Task: estimate the WC result for In4Ga3As7 (space group R3m) (R3m order with 43% unlike pairs) (remark: doubtful: it includes the strain energy of another functional's geometry).
Answer: energy relative to the R3m order with 29% unlike pairs 0.472 meV/atom